(110) BiAu2Sr2 surface (space group Cmmm), thickness t = 13.5 Å | r2SCAN+SOC | density of states N(E) averaged over approximately E_F ± 0.2 eV: 0.330 states/eV per atom
FeCo2Al3 (space group P4/mmm), (101) surface, 10.7 Å film | DFT (PBEsol) | workfunction: 4.27 eV
GaAlIn3P5 (space group C2221) | r2SCAN meta-GGA | average electron effective mass: 0.12 m0
InZr3N2 (space group P63/mmc), S(N), 1 out of 12 | HSE06 hybrid DFT | density of states N(E) averaged over approximately E_F ± 0.4 eV: 0.346 states/eV per atom